Simulation summary

According to PBE+D3(BJ), monoclinic PbSn2O3 in #11 has an average layer-to-layer distance of 4.840 angstrom.
At the DFT (PBE) level, the (1 0 0) facet of monoclinic K4NaCl5 in #12 (19.1-Å-thick slab) shows a VBM depth below vacuum of 4.8 eV.
According to DFT (PBE), the (1 0 0) facet of monoclinic NiFe in #12 (4.1-Å-thick slab) has an E_vac − E_F of 4.7 eV.
At the DFT (PBE) level, the (1 0 0) facet of tetragonal GaAlP2 in #115 (5.8-Å-thick slab) shows a VBM depth below vacuum of 5.6 eV.
According to HSE06 hybrid DFT, the (0 1 0) facet of monoclinic dicopper tin trisulfide (5.7-Å-thick slab) has a CBM depth below vacuum of 4.8 eV.
At the PET-MAD-S 1.6+D3(BJ) (machine-learned potential) level, orthorhombic iodine trifluoride in #36 (remark: doubtful: it relaxed to a cell whose proportions differ from the given one's by over 8%) shows a cell volume per atom of 17 Å³ per atom.
According to PET-OMAD-S (machine-learned potential), the (11-20) facet of ferroelectric lithium niobate (5.2-Å-thick slab) has a specific surface energy of 1.0 J m⁻².
According to DFT (PBE), a P substitutional on Si (site 5 of 13) in rhombohedral GeSi13 in #160 (1/39 substitution) has a unit cell dimension a of 3.879 angstrom, a unit cell dimension c of 66.38 angstrom, a mean distance between the dopant and its 4 nearest neighbours of 2.362 angstrom and a relative change in volume per atom of -0.585 %.
According to DFT (PBEsol), the (1 0 0) facet of tetragonal ZrCoNiSi2 in #119 (3.7-Å-thick slab) has a nearest-neighbor distance averaged over all atoms of 2.244 angstrom, a vertical distance between the film's topmost and bottommost nuclei of 2.916 angstrom and a smallest interatomic separation of 2.189 angstrom.
At the DFT (PBEsol) level, SnSi3 in R3m shows a unit cell dimension a of 4.033 angstrom and a unit cell dimension c of 19.86 angstrom.
According to DFT (PBE), a Nb substitutional on Ti in titanium nitride (1/16 substitution) has a unit cell dimension a of 4.260 angstrom, a mean distance between the dopant and its 6 nearest neighbours of 2.173 angstrom and a relative change in volume per atom of 0.905 %.
At the PET-MAD-S 1.6 (machine-learned potential) level, Na3Li3Cl4Br2 in C2/m shows an arithmetic mean of the Voigt and Reuss shear moduli of 15.89 GPa, a modulus of elasticity (Hill average) of 40.02 GPa, a highest Γ-point phonon frequency of the simulation cell of 340.0 cm-1, a VRH Poisson's ratio of 0.259, a polycrystalline longitudinal sound velocity of 4.334 km s⁻¹ and a transverse acoustic velocity v_T in polycrystalline form of 2.472 km s⁻¹.
At the DFT (PBE) level, the (1 0 0) facet of orthorhombic TiPtSi2 in #31 (8.1-Å-thick slab) shows a nearest-neighbor distance averaged over all atoms of 2.514 angstrom, a vertical distance between the film's topmost and bottommost nuclei of 6.280 angstrom and a smallest interatomic separation of 2.464 angstrom.
At the PET-OMat-S+D3(BJ) (machine-learned potential) level, Sb substituting for Se (next to 3 Mo) in WMo2S3Se3 in Cm (1 in 9) shows a substitution energy E_sub of 1.4 eV.
At the DFT (PBE) level, the (1 1 1) facet of face-centered cubic cadmium (17.7-Å-thick slab) (remark: doubtful: it includes the strain energy of another functional's geometry) shows a specific surface energy of 0.2 J m⁻². Measurements on Cd (phase not stated) find a mean surface energy of 0.675 J/m² (563 to 573 K).
At the DFT-LDA level, a neutral Zn vacancy (site 3 of 3) in Mg3Zn5O8 in Amm2 (32-atom cell, from the pure elements) shows a formation energy of 6.2 eV.
According to HSE06@PBE, the (11-20) surface of MgCdZnO3 in P3m1 (6.7 Å film) has a VBM depth below vacuum of 6.9 eV.
At the HSE06 hybrid DFT level, monoclinic Bi2Sb2SeSTe4 in #8 shows a theoretical band gap of 0.8 eV.
At the PW91 level, the (001) surface of alpha-cristobalite SiO2 in P41212 (8.8 Å film) (remark: doubtful: it includes the strain energy of another functional's geometry) shows a specific surface energy of 1.9 J m⁻². When SiO2 (phase not stated) is measured, the mean surface energy is 0.287 J/m².
At the DFT (PBEsol) level, the (0 1 0) facet of monoclinic PdNiSi2 in #11 (8.5-Å-thick slab) shows a nearest-neighbor distance averaged over all atoms of 2.284 angstrom, a vertical distance between the film's topmost and bottommost nuclei of 6.630 angstrom and a smallest interatomic separation of 2.206 angstrom.
According to vdW-DF-cx, a neutral Zn vacancy defect in tetragonal MgZn2O3 in #119 (30-atom cell, μ_i = μ_i(pure element)) has a formation energy of 6.4 eV.
At the DFT (PBE) level, the (1 0 0) facet of orthorhombic CdHgSe2 in #31 (11.0-Å-thick slab) shows a nearest-neighbor distance averaged over all atoms of 2.645 angstrom, a vertical distance between the film's topmost and bottommost nuclei of 9.145 angstrom and a smallest interatomic separation of 2.588 angstrom.
At the DFT (PBEsol) level, orthorhombic HfZr3Se8 in #21 (remark: doubtful: it includes the strain energy of another functional's geometry) shows an enthalpy of formation of -1.2 eV atom⁻¹.
According to DFT (PBE), the (1 1 0) facet of indium phosphide (16.8-Å-thick slab) has a VBM depth below vacuum of 5.2 eV. In the lab, it shows an ionisation energy of 5.77 eV (single crystal, (110) face, 1x1 surface).
According to vdW-DF, the (101) surface of CaFe2P2 in I4/mmm (3.6 Å film) (remark: doubtful: it includes the strain energy of another functional's geometry) has a specific surface energy of 1.6 J m⁻².
According to DFT (PBE), the (11-20) facet of rhombohedral B2NP in #160 (5.8-Å-thick slab) (remark: doubtful: the cells may differ in a second way, such as a distortion that only some of them made, so their differences needn't come from the stated change) has a theoretical band gap of 1.1 eV.
According to PBE+D3, the (1 0 0) facet of orthorhombic InGaAlSb3 in #44 (8.9-Å-thick slab) (remark: doubtful: it includes the strain energy of another functional's geometry) has a specific surface energy of 0.6 J m⁻².
At the PET-MAD-S 1.6 (machine-learned potential) level, monoclinic Hf5ZrAl2N2 in #8 shows an arithmetic mean of the Voigt and Reuss shear moduli of 91.70 GPa and a modulus of elasticity (Hill average) of 223.1 GPa.
According to DFT (PBEsol), the (0001) facet of alpha-zirconium (5.2-Å-thick slab) has a density of states within about 0.2 eV of the Fermi energy of 1.681 states/eV per atom.
According to LDA+U, a nanosheet of CdI2-type cobalt dioxide (1L) has a net magnetic moment μ of 0.3 μB/atom.
According to PBE+D2, δ′-niobium nitride in #194 has a density of states within about 0.2 eV of the Fermi energy of 0.200 states/eV per atom and an average v_F of 4.707 10⁵ m/s.
At the DFT-LDA level, the (1 0 0) facet of orthorhombic silver selenide in #63 (9.0-Å-thick slab) shows a nearest-neighbor distance averaged over all atoms of 2.547 angstrom, a vertical distance between the film's topmost and bottommost nuclei of 7.242 angstrom and a smallest interatomic separation of 2.472 angstrom.